formula; system; theory; remark; energy relative to the polar Pca21 phase [meV per formula unit]
tetragonal P42/nmc Hf0.5Zr0.5O2 with Cd substituting 9.38% of the cation sites and charge-compensating vacancies on 4.69% of the O sites; relaxed lattice parameters and positions (zero stress), one Zr15Hf14Cd3O61 SQS, no configurational averaging; GGA-PBEsol; "the same calculation in r2SCAN+rVV10 missed its lab check; the polar phase is strongly distorted; a more distorted form of the stress-free polar phase is lower; the tetragonal cell is distorted, and is tetragonal only on average"; -49.5